Simulation summary

We ran LDA on a (010) slab of Sc₃Ga₂N₅ (space group Immm) (6.7 Å film) and found that its ionisation energy is 4.51 eV.